Calculated properties

Formula & Symmetry & Functional & Formation energy [eV per atom] \\
\hline
CrHfN$_{2}$ & I4$_{1}$/amd & r2SCAN+rVV10 & -1.43 \\